a-HfO₂ surface at a coverage of 6.7 OH/nm², band of the Hf-O stretch of OH bonded to Hf (2 modes per cell), supercell cross-section 1.2 nm² by r2SCAN+rVV10 (remark: not checked against measurements; one small patch, and a learned potential made the glass) => infrared intensity (per cell, field normal to the surface) 47 km/mol
a-SiO₂ surface at a coverage of 4.1 OH/nm², band of the Si-O stretch of OH bonded to Hf and Si (one mode per cell) at the reacting site before the step O-H* + O-Hf(OMe)3* → (O)2Hf(OMe)2* + MeOH (earlier: Hf(OMe)4 monomer binds at O-H and loses OMe as MeOH), supercell cross-section 1.5 nm² by DFT (PBEsol) (remark: not checked against measurements; one small patch, and a learned potential made the glass; rough, from few k-points) => infrared intensity (per cell, summed over both in-plane directions) 170 km/mol
Ru(0001) (clean), band of the torsion of CH3 bonded to three Ru (mixed with the rock of CH3 bonded to three Ru; 3 modes per cell) at the reacting site after the step AlMe2* → AlMe* + Me* (earlier: AlMe3 monomer dissociates at its bond to Me), supercell cross-section 1.0 nm² by DFT (PBEsol) (remark: not checked against measurements; one Me had left the Al atom beforehand, which the equation doesn't show; the product may have lower forms) => infrared intensity (per cell, field normal to the surface) 0.0 km/mol
amorphous Al2O3 with 7.2 OH per nm², band of the O-H stretch of OH bonded to two Al (the lower in wavenumber of 2 such; one mode per cell), 1.1 nm² cell by DFT (PBEsol) (remark: not checked against measurements; one small patch, and a learned potential made the glass; rough, from few k-points) => infrared intensity (per cell, summed over both in-plane directions) 38 km/mol
cubic SiC(001)-2×1 (3C polytype), otherwise hydrogen-terminated, band of the bend of SiH bonded to two C and Si (the lower in wavenumber of 2 such; one mode per cell) beside the reacting site before the step C2H2(g) → C2H2* (at the two atoms of one dimer (bare Si and bare Si)), supercell cross-section 1.5 nm² by DFT (PBEsol) (remark: not checked against measurements; less sure, as it couples to atoms that were held; rough, from few k-points) => infrared intensity (per cell, summed over both in-plane directions) 330 km/mol
Mo(110) (clean), band of the antisymmetric deformation of CH3 bonded to C (the lower in wavenumber of 2 such; one mode per cell) at the reacting site after the step ZnEt2 → ZnEt* + Et*, supercell cross-section 1.1 nm² by DFT (PBEsol) (remark: not checked against measurements; the product may have lower forms) => infrared intensity (per cell, field normal to the surface) 0.3 km/mol
a-InGaZnO₄ surface at a coverage of 6.9 OH/nm², band of the rock of SiH2 bonded to two O (mixed with the skeletal bend at SiH2 bonded to two O; one mode per cell) at the reacting site after the step O-H* + O-SiH2(NEt2)* → (O)2SiH2* + HNEt2 (earlier: SiH2(NEt2)2 binds at O-H and loses NEt2 as HNEt2), supercell cross-section 1.2 nm² by DFT (PBEsol) (remark: not checked against measurements; one small patch, and a learned potential made the glass; the product may have lower forms; rough, from few k-points) => infrared intensity (per cell, summed over both in-plane directions) 140 km/mol
clean Ge(001)-(2×1) surface, band of the antisymmetric C-H stretch of CH3 bonded to Si (2 modes per cell) at the reacting site after the step SiH3CH3(g) → SiH2CH3* + H* (at the two atoms of one dimer (bare Ge and bare Ge)), supercell cross-section 2.6 nm² by r2SCAN+rVV10 (remark: not checked against measurements; the product may have lower forms) => infrared intensity (per cell, field normal to the surface) 3.3 km/mol